Calculated properties

With hybrid DFT (HSE06), we obtain for calcium substituting for silicon (Ca_Si) in 4H-SiC (P6₃mc) (4H polytype, charge 0, spin 1, on the quasi-cubic site of Si, about Cs symmetry, nucleus: Ca with 5 C at 2.23 to 2.89 Å, part of the defect, 2.24 Å from the atom with the most spin) (remark: rough, as it's sensitive to the k-mesh; the isotropic part lacks core polarization) a principal ⁴³Ca hyperfine coupling smallest in magnitude of -0.47 MHz, a Ca-43 hyperfine principal value with the intermediate modulus of -11.2 MHz and a principal ⁴³Ca hyperfine coupling largest in magnitude of -15.0 MHz.
Calculations on the calcium–vacancy complex (Ca_Hf–V_O) in baddeleyite-type HfO₂ (charge -1, spin 1/2, on the O site with 3 Hf at a mean 2.08 Å, about C1 symmetry, nucleus: Ca with 6 O at 2.18 to 2.35 Å, part of the defect, 4.01 Å from the atom with the most spin) with hybrid DFT (HSE06) (remark: the isotropic part lacks core polarization) yield a principal ⁴³Ca hyperfine coupling smallest in magnitude of -17.0 MHz, a Ca-43 hyperfine principal value with the intermediate modulus of -17.3 MHz and a principal ⁴³Ca hyperfine coupling largest in magnitude of -23.8 MHz.
With hybrid DFT (HSE06), we obtain for the calcium–iron complex (Ca_Ga–Fe_Ga) in GaN (charge -1, spin 5/2, about Cs symmetry, nucleus: Ca with 4 N at 2.22 to 2.24 Å, part of the defect, 3.17 Å from the atom with the most spin) (remark: the isotropic part lacks core polarization) a principal ⁴³Ca hyperfine coupling smallest in magnitude of -0.26 MHz, a Ca-43 hyperfine principal value with the intermediate modulus of -0.49 MHz and a principal ⁴³Ca hyperfine coupling largest in magnitude of -0.89 MHz.